RbCuCrF6 (rubidium copper chromium fluoride) (#119) | r2SCAN+U | magnetic moment per atom: 0.0 μ_B/atom
Y3Al (Pm-3m) | PBE | magnetic moment per atom: 0.0 μ_B/atom
K2LiFeF6 (potassium lithium iron fluoride) (#123) | r2SCAN+U | magnetic moment per atom: 0.0 μ_B/atom
Fe2O3 (iron oxide) (#5) | r2SCAN+U | magnetic moment per atom: 0.2 μ_B/atom [experiment: Fe2O3 (γ): saturation moment per atom 0.472 μB (4.2 K)]
intermetallic Pd7Al (#225) | PBE | magnetic moment per atom: 0.0 μ_B/atom
intermetallic Ca3In (#194) | r2SCAN | magnetic moment per atom: 0.2 μ_B/atom
CuS (copper sulfide) (#216) | r2SCAN | magnetic moment per atom: 0.0 μ_B/atom
NiCoO2 (R-3m) | HSE06 | magnetic moment per atom: 0.2 μ_B/atom